Calculated properties

At the r2SCAN meta-GGA level, MgZr3N (Cmcm) shows an elastic constant (C11) of 255 GPa, an elastic constant (C12) of 62.0 GPa, an elastic constant (C13) of 65.0 GPa, an elastic constant (C22) of 142 GPa, an elastic constant (C23) of 68.1 GPa and an elastic constant (C33) of 183 GPa.

At the r²SCAN+rVV10 level, C₁₁H₁₂N₂O₄S (P-1) shows an electrons per atom (filled shells, C 2p) of 2.8, a band centre from the valence band top (filled shells, C 2p) of -5.15 eV, an electrons per atom (filled shells, H 1s) of 0.7, a band centre from the valence band top (filled shells, H 1s) of -5.47 eV, an electrons per atom (filled shells, O 2p) of 4.6 and a band centre from the valence band top (filled shells, O 2p) of -4.06 eV.

At the r²SCAN+rVV10 level, Bi2Cu2InO4Te2 (I4/mmm) shows a colour CIELAB (L*) of 57, a colour CIELAB (a*) of -1, a colour CIELAB (b*) of -9 and a colour CIELAB (C*) of 9.

According to r2SCAN meta-GGA, SrTiRh (P4/nmm) has a resistivity times mean free path along worst axis of 59.3 ×10⁻¹⁶ Ω m².

According to r2SCAN meta-GGA, the Sc-Zr-In compound ScZrIn₂ (Pmmm) has a field gradient Vzz (Sc) of -1.65 ×10²¹ V/m², a field gradient's asymmetry (Sc) of 0.59, a quadrupole coupling size (Sc) of 8.79 MHz, a highest NQR line (Sc) of 1.81 MHz, a field gradient Vzz (Zr) of -5.10 ×10²¹ V/m² and a field gradient's asymmetry (Zr) of 0.70.

At the r²SCAN+SOC level, BrGeSe (C2/m) shows a r2SCAN gap with the coupling of 1.65 eV.

At the r²SCAN+SOC level, BrF₂Hg₂ (P-1) shows a valence spin splitting of 0.00 meV, a valence spin splitting coefficient α of 0.00 eV Å, a conduction spin splitting of 0.00 meV and a conduction spin splitting coefficient α of 0.00 eV Å.

According to r2SCAN meta-GGA, the Nd-Ru-Sn compound NdRuSn₃ (Pm-3n) has a shear modulus of 39.6 GPa, a Young's modulus of 105 GPa, a Poisson ratio of 0.32, a density of 8.61 g/cm³, a hydrostatic bulk modulus of 97.5 GPa and a universal anisotropy index of 0.00.